ordered CdCl1.5Br0.5 (space group P3m1), S on the Br site (SBr), site fraction 1/4 by DFT (LDA) (remark: doubtful: it includes the strain energy of another functional's geometry) => substitutional energy 2.48 eV
NbWMo2S8 (space group Pmm2), Se on the S site (SeS) (site 4 of 4), site fraction 1/16 by PBE+D3(BJ) => substitutional energy 0.58 eV
HfZr3CN3 (space group Pmmm), W on the Hf site (WHf), site fraction 1/4 by r2SCAN+SOC (remark: doubtful: it includes the strain energy of another functional's geometry) => substitutional energy 4.17 eV
RbAu (space group Pm-3m), Cd on the Au site (CdAu), site fraction 1/16 by PET-OMat-S+D3(BJ) (machine-learned potential) => substitutional energy 0.46 eV